Calculated properties

* TiN (Fm3̄m), compressive loading in the [100] direction, uniaxial stress state: DFT (r2SCAN) (remark: past the first instability in r2SCAN) separation of the titanium–nitrogen neighbours most extended by the load at 26% applied compressive strain 2.308 Å, separation of the titanium–nitrogen neighbours most extended by the load at 28% applied compressive strain 2.353 Å, separation of the titanium–nitrogen neighbours most extended by the load at 30% applied compressive strain 2.423 Å